Calculated properties

Crystal	Theory	Remark	Log10 of an upper bound on the high-pressure rate constant in s⁻¹ (200 °C)	Log10 of an upper bound on the high-pressure rate constant in s⁻¹ (300 °C)	Log10 of an upper bound on the high-pressure rate constant in s⁻¹ (400 °C)
gas-phase reaction Mg(CF3)2 → Mg(CF3) + CF3	a collision-limit estimate on ωB97M(2)//PBE0-D3(BJ)	not checked against measurements	-10.4	-5.4	-1.8
gas-phase reaction Ru(CO)4(SMe2) → Ru(CO)4 + Me2S	a collision-limit estimate on CCSD(T)//PBE0-D3(BJ)	not checked against measurements	7.0	9.0	10.5
the gas-phase reaction WCl5(NH2) → WCl4(NH2) + Cl	a collision-limit estimate on PBE0-D3(BJ)	not checked against measurements	-3.9	-0.2	2.3
the gas-phase reaction SbH2(NEtMe) → SbH2 + NEtMe	a collision-limit estimate on CCSD(T)//PBE0-D3(BJ)	not checked against measurements	-3.8	0.1	2.8